Q: What does r2SCAN give for ZnCuZrSc (F-43m, No. 216)?
A: The number of 3d electrons per zinc atom in filled states is 9.9 and the centre of gravity of the occupied Zn 3d states with respect to the Fermi energy is -7.30 eV.

Task: estimate the r2SCAN result for Mn2Ba2As2O (C2/m, No. 12).
Answer: number of 4p electrons per arsenic atom in filled states 4.6, normalized first moment of the occupied As 4p projected density of states about the VBM -2.12 eV, number of 2p electrons per oxygen atom in filled states 5.2 and normalized first moment of the occupied O 2p projected density of states about the VBM -4.21 eV

Task: estimate the r2SCAN result for Ga2Ni9Te (P4/mmm, No. 123).
Answer: number of 3d electrons per nickel atom in filled states 8.9, centre of gravity of the occupied Ni 3d states with respect to the Fermi energy -2.01 eV, number of 4s electrons per gallium atom in filled states 1.3, centre of gravity of the occupied Ga 4s states with respect to the Fermi energy -7.53 eV, number of 4p electrons per gallium atom in filled states 2.5 and centre of gravity of the occupied Ga 4p states with respect to the Fermi energy -4.37 eV

Q: What does r2SCAN give for MnCo3Zn2 (Cmmm)?
A: The number of 3d electrons per manganese atom in filled states is 5.8, the centre of gravity of the occupied Mn 3d states with respect to the Fermi energy is -2.09 eV, the number of 3d electrons per cobalt atom in filled states is 8.0, the centre of gravity of the occupied Co 3d states with respect to the Fermi energy is -2.04 eV, the number of 3d electrons per zinc atom in filled states is 9.9 and the centre of gravity of the occupied Zn 3d states with respect to the Fermi energy is -7.36 eV.

Q: What does r2SCAN give for GaIrRhNb (I-4m2, No. 119)?
A: The number of 4s electrons per gallium atom in filled states is 1.1, the centre of gravity of the occupied Ga 4s states with respect to the Fermi energy is -8.00 eV, the number of 4p electrons per gallium atom in filled states is 2.3 and the centre of gravity of the occupied Ga 4p states with respect to the Fermi energy is -4.28 eV.

Q: What does r2SCAN give for GaTa5P2 (I4/mcm, No. 140)?
A: The number of 3p electrons per phosphorus atom in filled states is 3.5 and the centre of gravity of the occupied P 3p states with respect to the Fermi energy is -5.82 eV.

Q: What does r2SCAN give for Ruddlesden–Popper Cd2K3F7?
A: The number of 3p electrons per potassium atom in filled states is 6.0, the normalized first moment of the occupied K 3p projected density of states about the VBM is -11.04 eV, the number of 4d electrons per cadmium atom in filled states is 9.9, the normalized first moment of the occupied Cd 4d projected density of states about the VBM is -5.11 eV, the number of 2p electrons per fluorine atom in filled states is 5.8 and the normalized first moment of the occupied F 2p projected density of states about the VBM is -1.93 eV.

Task: estimate the r2SCAN result for Sr5W3O14 (Cc).
Answer: number of 5d electrons per tungsten atom in filled states 3.0, normalized first moment of the occupied W 5d projected density of states about the VBM -4.26 eV, number of 2p electrons per oxygen atom in filled states 5.0 and normalized first moment of the occupied O 2p projected density of states about the VBM -2.21 eV

Q: What does r2SCAN give for Li3Mn3VS8 (R-3m)?
A: The number of 3d electrons per manganese atom in filled states is 5.2, the centre of gravity of the occupied Mn 3d states with respect to the Fermi energy is -3.74 eV, the number of 3d electrons per vanadium atom in filled states is 3.6, the centre of gravity of the occupied V 3d states with respect to the Fermi energy is -2.31 eV, the number of 3p electrons per sulfur atom in filled states is 4.9 and the centre of gravity of the occupied S 3p states with respect to the Fermi energy is -3.41 eV.

Task: estimate the r2SCAN+U result for YbCoB5O10 (P21/c).
Answer: number of 5d electrons per ytterbium atom in filled states 1.1, normalized first moment of the occupied Yb 5d projected density of states about the VBM -3.63 eV, number of 4f electrons per ytterbium atom in filled states 13.1, normalized first moment of the occupied Yb 4f projected density of states about the VBM -1.72 eV, number of 3d electrons per cobalt atom in filled states 7.2 and normalized first moment of the occupied Co 3d projected density of states about the VBM -2.22 eV

Task: estimate the r2SCAN result for GaV2Ge2 (Cmce, No. 64).
Answer: number of 3d electrons per vanadium atom in filled states 4.1, centre of gravity of the occupied V 3d states with respect to the Fermi energy -1.89 eV, number of 4s electrons per gallium atom in filled states 1.1, centre of gravity of the occupied Ga 4s states with respect to the Fermi energy -6.87 eV, number of 4p electrons per gallium atom in filled states 2.2 and centre of gravity of the occupied Ga 4p states with respect to the Fermi energy -4.10 eV

Task: estimate the r2SCAN+rVV10 result for (H3O)2GeF6·2H2O (P21/c).
Answer: number of 4s electrons per germanium atom in filled states 0.5, normalized first moment of the occupied Ge 4s projected density of states about the VBM -6.94 eV, number of 4p electrons per germanium atom in filled states 0.7, normalized first moment of the occupied Ge 4p projected density of states about the VBM -4.04 eV, number of 2p electrons per oxygen atom in filled states 5.0 and normalized first moment of the occupied O 2p projected density of states about the VBM -3.40 eV